formula	symmetry	system	functional	remark	result
a-InGaZnO (In:Ga:Zn = 3:1:2)	-	O atom (bonded to 3 In and 1 Ga; 2.81 Å from the defect) at interstitial H (charge -1; as H on metal; nearest metals Zn at 1.6 Å, Zn at 1.7 Å, Ga at 3.1 Å, In at 3.3 Å and In at 3.3 Å)	HSE06 on r²SCAN geometries	such values missed their lab check; a learned potential made the glass; usually not the lowest form at this charge	C_Q (e²qQ/h) of ¹⁷O 3.94 MHz
gaseous TeMe(CF3)	-	name: methyl(trifluoromethyl)tellurium	ωB97M-V//ωB97X-D3(BJ)	not checked against measurements	vertical ionization potential 8.76 eV; first adiabatic ionization energy 8.62 eV; adiabatic electron affinity (AEA) 0.44 eV; anion vertical electron detachment energy (VEDE) 1.66 eV
CHNC adsorbed on Ru(10-11)	-	-	rev-vdW-DF2	-	nearest-neighbour C_ads–Ru_surf distance 2.01 Å; nearest-neighbour N_ads–Ru_surf distance 2.07 Å; max. C-N bond length (adsorbate) 1.42 Å; C–H bond length in the adsorbate 1.10 Å
gas-phase dissociation Ru(C4H6)(CO) → Ru(CO) + 1,3-C4H6	-	ligand: butadiene	ωB97M-V//ωB97X-D3(BJ)	not checked against measurements	bond strength (BDE, 0 K) 2.47 eV
structural model 3 of the Si(001)/SiO$_{2}$ interface	-	Si dangling bond (backed by three Si, a centre of the Pb family) near the interface, d$_{int}$ = 0.9 Å (in Si, from interface #1)	TASK	one site in one model; shallow levels aren't counted	thermodynamically stable charge state with the Fermi level at the Si valence band maximum 0.00 e; most stable charge state for a Fermi level at the Si conduction-band edge -1 e
α-quartz O$_{2}$Si	-	Sn$_{\mathrm{Si}}$-B$_{\mathrm{Si}}$ complex, charge 0, spin 1/2, about C1 symmetry, nucleus: O with 1 B at 1.50 Å and 1 Sn at 1.97 Å, with the most spin	DD-PBE0 on HSE06 geometries	the sign means little, as η is near 1	¹⁷O quadrupolar coupling constant C$_{Q}$ 7.61 MHz
a single Cu adatom on Cu(111) with Zr in a quarter of its top layer	-	-	r²SCAN+rVV10	this method missed its lab check on metal adatoms; the added element's arrangement is assumed	adatom adsorption energy E$_{ads}$ (gas-phase atom as zero, negative if bound) -3.653 eV
amorphous InGaZnO$_{4}$ (a-InGaZnO$_{4}$)	-	Zn atom (neighbours O at 1.89, 1.90 and 1.92 Å; nearest metal Zn at 2.89 Å; 2.37 Å from the defect) at interstitial H (charge 0; as H on metal; nearest metals Zn at 1.8 Å, Zn at 2.4 Å, Ga at 2.4 Å, In at 2.5 Å and In at 2.9 Å)	HSE06 on r²SCAN geometries	a learned potential made the glass; the isotropic part lacks core polarization; this form is never the stable one in HSE06	Fermi contact term a$_{iso}$ for ⁶⁷Zn -15.4 MHz; ⁶⁷Zn hyperfine tensor eigenvalue closest to zero -14.5 MHz; ⁶⁷Zn hyperfine coupling A$_{yy}$ (intermediate-magnitude principal value) -15.0 MHz; principal ⁶⁷Zn HFCC (largest in magnitude) -16.8 MHz
step in which adsorbed Ir(CH$_{2}$CHCHCH$_{2}$) and adsorbed O react to give adsorbed Ir(CH$_{2}$CHCCH$_{2}$) and adsorbed OH on Ir(111)	-	-	harmonic transition-state theory on rev-vdW-DF2	this method missed its lab check on barriers	log10 k$_{fwd}$ (s⁻¹ per site, unit coverages) at 200 °C -3.5; log10 k$_{fwd}$ (s⁻¹ per site, unit coverages) at 300 °C -0.7; log10 k$_{fwd}$ (s⁻¹ per site, unit coverages) at 400 °C 1.3; lg(k$_{rev}$/s⁻¹) at 300 °C, site-normalised, unit coverages 3.3
CH$_{3}$C(C)CH* → CH$_{3}$CC* + CH* on the Al-terminated γ-TiAl (110) surface	-	-	harmonic transition-state theory on optB88-vdW//rev-vdW-DF2	the same calculation in rev-vdW-DF2 missed its lab check on barriers	200 °C forward rate constant, log10(k/s⁻¹) 7.5; 300 °C forward rate constant, log10(k/s⁻¹) 8.4; 400 °C forward rate constant, log10(k/s⁻¹) 9.0; lg(k$_{rev}$/s⁻¹) at 300 °C, site-normalised, unit coverages 4.3
monoclinic HfO$_{2}$	-	Cr$_{\mathrm{Hf}}$, μ$_{tot}$(q = -1) = 3 μB, μ$_{tot}$(q = -2) = 4 μB	HSE06	one vibration describes it poorly; the host also self-traps holes; such values missed their lab check	FWHM at 0 K of the luminescence from hole capture by a centre of charge -2 0.47 eV
decomposition of chemisorbed or physisorbed NCH$_{2}$CHN to surface-bound CH$_{2}$CHN and N on Al/Ni-terminated NiAl(110)	-	-	RPBE//rev-vdW-DF2	not checked against measurements	ΔE$_{rxn}$ (species adsorbed separately) 0.29 eV
reaction Ir(CH3CH(CH2)CH3)(CO)3* → Ir(CH3C(CH2)CH3)(CO)3* + H* on Al/Ir-terminated IrAl(110)	-	-	rev-vdW-DF2	this method missed its lab check; further bonds break past the saddle	activation energy from the adsorbed reactant 0.62 eV
4H-SiC(11$\bar{2}$0) covered with H	-	reaction SiH2(g) + H* → SiH3* (insertion in a surface bond) at a surface Si atom, 1.07 nm² supercell	r²SCAN+rVV10	-	ΔZPE‡ (transition state minus adsorbed state) -0.02 eV
gas-phase reaction PtCl2(tmeda) → PtCl2 + tmeda	-	tmeda: tetramethylethylenediamine	CCSD(T)//PBE0-D3(BJ)	not checked against measurements; spin-orbit coupling is treated only roughly; the program warned about an electronic state	DH_298 (bond dissociation enthalpy) 339.1 kJ/mol
polar orthorhombic (Pca21) HfO2 with Sc on 6.25% of the cation sites and F on 3.12% of the anion sites	-	stress-free, one quasi-random Hf30Sc2O62F2 cell	r2SCAN	not checked against measurements	lattice parameter a 5.245 Å; b lattice parameter 5.029 Å; cell parameter c 5.065 Å
La-doped wurtzite Al$_{0.75}$Sc$_{0.25}$N with La on 16.7% of cation sites	-	(0001) growth plane, -2% biaxial strain, disorder represented by a single quasi-random Al$_{28}$Sc$_{12}$La$_{8}$N$_{48}$ supercell	r2SCAN	the same calculation in r2SCAN+rVV10 missed its lab check	k_t² 5.5 %
bare, unpassivated (110) RuAl	-	surface Al atom (bonded to 6 Ru and 4 Al, and to W of the adsorbate; 0.1 Å below the adsorbate-free surface's top heavy atom; one of 2 alike) beside reacted WCl5 (split into Cl3W (on Al and Ru) and 2 × Cl (on Al and Ru)), 1.00 nm⁻² coverage	r²SCAN ΔSCF on r²SCAN+rVV10 geometries	its lab check passed, but had no case like this; other products may be lower	Al 2p3/2 binding energy shift relative to the substrate peak 0.29 eV; Al 2p3/2 CLS in the initial-state approximation, relative to the substrate peak 0.47 eV; screening component of the substrate-referenced aluminum 2p3/2 binding-energy shift -0.18 eV
acid dissociation equilibrium [Fe(H$_{2}$O)$_{6}$]³⁺ ⇌ [Fe(OH)(H$_{2}$O)$_{5}$]²⁺ + H⁺ in water	-	-	ωB97M-V/C-PCM//B3LYP-D4 with no outer waters and a literature proton hydration energy	the same calculation in ωB97M-V/SMD missed its lab check	acid ionization constant (pK_a) at 25 °C -16.2
amorphous In-Zn oxide (In:Zn = 1:5)	-	metal with a share of the trapped electrons at an O vacancy (charge 0)	LAK on r²SCAN geometries	such values missed their lab check; a learned potential made the glass; some sites may ionize in a larger cell	average magnitude of C_Q(⁶⁷Zn) over 9 such Zn sites 17.8 MHz; minimum magnitude of the ⁶⁷Zn quadrupolar coupling constant C_Q over 9 sites where that atom is Zn 9.7 MHz; greatest magnitude of C_Q = e²qQ/h for ⁶⁷Zn among 9 sites where the species is Zn 42.2 MHz; spread (1 s.d.) in the absolute value of the nuclear quadrupole coupling constant C_Q of ⁶⁷Zn among 9 sites where the atom is zinc 9.7 MHz
unsupported ultrathin film of rutile-phase TiO$_{2}$ (P42/mnm) consisting of 6 cation planes parallel to (100)	-	2×2 surface unit cell, area 54 Å², H$_{2}$O adsorbed on both sides, 5 on each	r²SCAN+rVV10	not checked against measurements; some molecules are loosely bound and turn easily; sensitive to the arrangement of H	magnitude of the vacuum potential step across the slab 0.01 eV; ionisation energy change ΔIE from the bare film (bulk band-edge reference, two-face average) -1.37 eV
aqueous cleavage of the Si-Si bond of SiH2(OH)-SiH2PH2 (a cluster model of phosphorus-doped silicon) by water	-	direct reaction in pure water with 3 more waters included explicitly, no intermediate adduct	ωB97M-V/SMD//B3LYP-D4	this method missed its lab check	gas-phase electronic energy component of the Gibbs free energy of activation at 25 °C 121.7 kJ/mol; implicit solvation contribution to the free energy barrier at 25 °C -67.3 kJ/mol; zero-point energy contribution to the Gibbs free energy of activation at 25 °C 4.4 kJ/mol; thermal enthalpy contribution to the Gibbs free energy of activation at 25 °C -1.0 kJ/mol; entropic contribution (−TΔS‡) to the Gibbs free energy of activation at 25 °C 43.4 kJ/mol
SiH$_{2}$I$_{2}$ + AlH$_{3}$ → SiH$_{3}$I + AlH$_{2}$I (gas-phase ligand exchange)	-	-	transition-state theory with Eckart tunneling on ωB97M-V//ωB97X-D3(BJ)	not checked against measurements; overstated, as the saddle lies below the reactants	log10 of the fraction of collisions leading to reaction at 100 °C (high-pressure limit) -5.2; log10 of the fraction of collisions leading to reaction at 200 °C (high-pressure limit) -5.0; log10 of the fraction of collisions leading to reaction at 300 °C (high-pressure limit) -4.9; log10 of the fraction of collisions leading to reaction at 400 °C (high-pressure limit) -4.7
the reaction CH3CHCH3* → CH3CCH3* + H* on W(110)	-	-	r²SCAN+rVV10//rev-vdW-DF2	the same calculation in rev-vdW-DF2 missed its lab check	activation energy from the adsorbed reactant 0.31 eV
wurtzite GaN alloyed with Ca and Ta at 16.7% and 8.33% of the cation sites, respectively	-	fully relaxed, single Ga$_{36}$Ca$_{8}$Ta$_{4}$N$_{48}$ SQS	HSE06 on r²SCAN+rVV10 geometries	this method missed its lab check	theoretical E$_{g}$ (counting any defect levels) 2.5 eV
cyclo[C(CH$_{2}$CH$_{3}$)CH$_{2}$CH$_{2}$CH$_{2}$CH] adsorbate on CsCl-type RuSi(110), Ru/Si-terminated	-	-	rev-vdW-DF2	-	nearest-neighbour C_ads–Ru_surf distance 2.36 Å; largest C-C bond length inside the adsorbate 1.53 Å
Cs–Lu pair (neutral atoms, isolated)	-	lowest electronic state found, relative to the separated-atom limit	scalar-relativistic r²SCAN	not checked against measurements	E$_{int}$ at R = 2.6 Å 0.778 eV; E$_{int}$ at R = 2.8 Å 0.151 eV; E$_{int}$ at R = 3 Å -0.185 eV; E$_{int}$ at R = 3.25 Å -0.369 eV
β-Si3N4(0001) with 6.0 NH2 and 6.0 NH per nm²	-	reaction N-H* + ZnEt2 → N-ZnEt* + C2H6 (first ligand exchange), 1.50 nm² cell	RPBE//r²SCAN+rVV10	r2SCAN+rVV10 missed its lab check on barriers	E$_{a}$ from the adsorbed state 1.28 eV; E$_{TS}$ relative to separated reactants 1.67 eV; backward barrier from the adsorbed products 1.95 eV; overall kinetic barrier for reaction and desorption (largest cumulative climb between any state and a later one) 1.67 eV
A15 V3Sb	Pm-3n	r2SCAN structure	PBEsol + Boltzmann transport with a constant mean free path	the same calculation in r2SCAN missed its lab check	Hall carrier density at 295 K from the absolute value of the average Hall coefficient 1.00 ×10²² cm⁻³; μ$_{H}$(295 K) per nm of mean free path 2.33 cm2/V·s
CrOF$_{2}$ + F channel of gas-phase CrOF$_{3}$ dissociation	-	-	r²SCAN-D4//ωB97X-D3(BJ)	not checked against measurements	bond strength (BDE, 0 K) 4.10 eV
a shorted capacitor of wurtzite Al0.67Sc0.33N (0001) between Cu(111) electrodes	-	8 cation planes thick, ordered alloy with zigzag chains of the rarer cation, fcc Cu strained to fit the film, abrupt single-domain model	PBEsol on r²SCAN+rVV10 geometries	the same calculation in r2SCAN+rVV10 missed its lab check; includes any change in the interface's bonding	Φ$_{n}$(P away from electrode) − Φ$_{n}$(P toward electrode) 0.26 eV
gas-phase DEA pathway from Ti(SiH$_{3}$)Cl$_{3}$ to the fragment anion SiH$_{3}$⁻ and its neutral counterpart TiCl$_{3}$	-	-	r²SCAN-D4//ωB97X-D3(BJ)	not checked against measurements	0 K thermochemical limit for the reaction 0.45 eV